Computed values

strontium hydride fluoride (P4/nmm), (101) surface, slab thickness = 13.3 Å by hybrid DFT (HSE06) => distance between the film's outermost nuclei 11.85 Å, shortest distance between two atoms 2.488 Å
Cs5H4Br (C2/m), (110) surface, slab thickness = 13.0 Å by hybrid DFT (HSE06) => distance between the film's outermost nuclei 12.28 Å, shortest distance between two atoms 2.785 Å
Rb2HOBr (P21/m), (010) surface, 6.6 Å film by hybrid DFT (HSE06) => distance between the film's outermost nuclei 5.482 Å, shortest distance between two atoms 0.957 Å
BaBePH (P3m1), (11-20) surface, slab thickness = 17.9 Å by hybrid DFT (HSE06) => distance between the film's outermost nuclei 17.93 Å, shortest distance between two atoms 1.438 Å
AgH3NBr (P21/m), (010) surface, slab thickness = 11.8 Å by hybrid DFT (HSE06) => distance between the film's outermost nuclei 11.09 Å, shortest distance between two atoms 1.012 Å
Rb3CrH6 (Fm-3m), (110) surface, 6.2 Å film by hybrid DFT (HSE06) => distance between the film's outermost nuclei 4.727 Å, shortest distance between two atoms 1.721 Å
NaRaIrH6 (F-43m), (110) surface, slab thickness = 11.2 Å by hybrid DFT (HSE06) => distance between the film's outermost nuclei 10.50 Å, shortest distance between two atoms 1.650 Å
KAg2SbSe4 (I-42m), (100) surface, 7.0 Å film by hybrid DFT (HSE06) => distance between the film's outermost nuclei 6.522 Å, shortest distance between two atoms 2.478 Å